{"formula": "Sc5Ni2Ru", "sg": "I4/mcm", "xc": "DFT (r2SCAN)", "mean interband ε2 from 800 to 2500 nm": 39}
{"formula": "Au8In2Bi", "sg": "P-1, no. 2", "xc": "DFT (r2SCAN)", "bulk modulus [GPa]": 83}
{"formula": "KPbInCl4", "sg": "I4mm", "xc": "r²SCAN+rVV10", "computed band gap [eV]": 2.97}
{"formula": "CrV5(PO4)6", "sg": "P1, no. 1", "xc": "r²SCAN+U", "volume [Å³ per atom]": 11.8}
{"formula": "Mn3Cr9S16", "sg": "R3m, no. 160", "xc": "DFT (r2SCAN)", "states at the Fermi level [per eV per atom]": 0.14}
{"formula": "C14H26N2O10", "sg": "P1, no. 1", "xc": "r²SCAN+rVV10", "bulk modulus [GPa]": 19}
{"formula": "ZnTi(BO3)2", "sg": "P21/c, no. 14", "xc": "DFT (r2SCAN)", "distance to the next valence band [eV]": 0.00}
{"formula": "LaYSn", "sg": "I4/mmm, no. 139", "xc": "DFT (r2SCAN)", "reflectance (450 nm) [%]": 40, "reflectance (550 nm) [%]": 44, "reflectance (633 nm) [%]": 51, "reflectance (650 nm) [%]": 51}
{"formula": "Cs4Ce3USe8", "sg": "R-3m, no. 166", "xc": "r²SCAN+rVV10", "mean Bader basin volume (Cs) [Å³]": 38.6, "mean Bader basin volume (Ce) [Å³]": 21.8, "mean Bader basin volume (U) [Å³]": 23.2, "mean Bader basin volume (Se) [Å³]": 39.2}
{"formula": "Tc6PdPt", "sg": "P-6m2", "xc": "DFT (r2SCAN)", "mean Bader charge (Tc) [e]": 0.27, "mean Bader charge (Pd) [e]": -0.62, "mean Bader charge (Pt) [e]": -1.01}
{"formula": "SrTaON2", "sg": "C2/m, no. 12", "xc": "DFT (r2SCAN)", "computed band gap [eV]": 2.32}
{"formula": "PbYCuSe2S", "sg": "Cmcm, no. 63", "xc": "DFT (r2SCAN)", "mean electron effective mass [electron masses]": 0.70}